{"compound": "YRh5Sb2", "space_group": "Immm", "method": "r2SCAN", "plasma energy [eV]": 3.34, "vF,rms [×10⁵ m/s]": 3.45, "ρ0λ product [×10⁻¹⁶ Ω m²]": 16.4, "ωp,min [eV]": 2.66, "max. plasma freq. [eV]": 3.72, "figure of merit ρλ along the optimal transport axis [×10⁻¹⁶ Ω m²]": 14.2}
{"compound": "In1 Rh1 Zn1", "space_group": "Cmcm", "method": "r2SCAN", "worst-axis ρ0λ [×10⁻¹⁶ Ω m²]": 23.1}
{"compound": "TlHg3As2Cl3", "space_group": "Pbcm", "method": "HSE06", "computed band gap Eg [eV]": 1.93}
{"compound": "Ba2RhPd3Sb4", "space_group": "P-4m2", "method": "r2SCAN", "5p orbital population per Ba atom (occupied states)": 6.0, "EF-referenced center of mass of the occupied Ba 5p partial DOS [eV]": -13.54, "4d orbital population per Rh atom (occupied states)": 8.6, "EF-referenced center of mass of the occupied Rh 4d partial DOS [eV]": -2.13, "4d orbital population per Pd atom (occupied states)": 9.4, "EF-referenced center of mass of the occupied Pd 4d partial DOS [eV]": -3.24}
{"compound": "Ag2 S6 Ta1 V2", "space_group": "P1̄", "method": "r2SCAN shifted to the HSE06 gap", "static refractive index n(0)": 3.37, "ε∞": 11.3, "refractive index n (λ = 589 nm)": 3.38, "long-wavelength refractive-index anisotropy": 0.514, "Δn at 589 nm": 1.178, "E_onset (direct absorption, α = 1/μm) [eV]": 1.28}
{"compound": "Ir1 Pt1 W1", "space_group": "Imm2", "method": "r2SCAN", "orbital-resolved DOS at EF for W 5d (eV⁻¹ per W atom)": 0.61, "orbital-resolved DOS at EF for Ir 5d (eV⁻¹ per Ir atom)": 0.46, "orbital-resolved DOS at EF for Pt 5d (eV⁻¹ per Pt atom)": 0.33}
{"compound": "Cu1 K1 Te3 Zr1", "space_group": "P2₁/m", "method": "r2SCAN+rVV10", "size of the Cu NMR quadrupolar coupling CQ [MHz]": 9.37, "highest-frequency Cu NQR line [MHz]": 4.68, "principal EFG component Vzz at the Zr site [×10²¹ V/m²]": -3.16, "Zr quadrupolar asymmetry parameter ηQ": 0.04, "size of the Zr NMR quadrupolar coupling CQ [MHz]": 13.4, "highest-frequency Zr NQR line [MHz]": 4.03}
{"compound": "FeC₆O₄Cl₂·3H₂O", "space_group": "C2/c", "method": "r2SCAN+U+rVV10 shifted to the HSE06 gap", "computed absorption edge offset above Eg [eV]": 0.10, "E_onset (direct absorption, α = 10/μm) [eV]": 1.28, "direct contribution to the absorption coefficient at 589 nm [per μm]": 5.5, "maximum theoretical PV efficiency for a 0.5-micrometer-thick absorber (direct absorption only) [%]": 18.0}
{"compound": "Cu4 Er3 Sn4", "space_group": "C2/m", "method": "r2SCAN", "unscreened Drude plasma energy [eV]": 3.18, "smallest eigenvalue of the unscreened plasma frequency tensor [eV]": 2.50, "lowest plasmon excitation energy [eV]": 14.40, "solar absorptivity of the opaque material [%]": 49, "T_vis of a 10 nm film [%]": 22, "hyperbolic bandwidth [eV]": 0.00}
{"compound": "Gd4 O4 Se3", "space_group": "Amm2", "method": "r2SCAN", "formation energy from the elements [eV per atom]": -3.04}
{"compound": "Cl6 K2 Mn1 Sr1", "space_group": "P2₁/c", "method": "r2SCAN+U+rVV10", "average partial charge on potassium by Bader partitioning [e]": 0.87, "average partial charge on strontium by Bader partitioning [e]": 1.61, "average partial charge on manganese by Bader partitioning [e]": 1.47, "average partial charge on chlorine by Bader partitioning [e]": -0.80}
{"compound": "Ag5 Mg5 Zn2", "space_group": "R3̄m", "method": "r2SCAN", "4d orbital population per Ag atom (occupied states)": 9.9, "EF-referenced center of mass of the occupied Ag 4d partial DOS [eV]": -5.39, "3d orbital population per Zn atom (occupied states)": 10, "EF-referenced center of mass of the occupied Zn 3d partial DOS [eV]": -7.58}
{"compound": "O6 Pu1 Sr2 Y1", "space_group": "P2₁/c", "method": "r2SCAN", "formation energy from the elements [eV per atom]": -3.37}
{"compound": "La1 Ni3 Rh2", "space_group": "Cmmm", "method": "r2SCAN", "cell volume per atom [Å³ per atom]": 15.2}
{"compound": "CsSrVI6", "space_group": "C2", "method": "r2SCAN+U+rVV10", "energy above the convex hull [meV/atom]": 94, "density ρ [g/cm3]": 3.93, "spin-orbit-corrected formation energy per atom [eV per atom]": -1.221}
{"compound": "Ca3 O14 Si4 Ti2", "space_group": "C2/c", "method": "r2SCAN+U shifted to the HSE06 gap", "computed absorption edge offset above Eg [eV]": 0.01, "E_onset (direct absorption, α = 10/μm) [eV]": 5.61, "direct contribution to the absorption coefficient at 589 nm [per μm]": 0.00, "maximum theoretical PV efficiency for a 0.5-micrometer-thick absorber (direct absorption only) [%]": 7.3}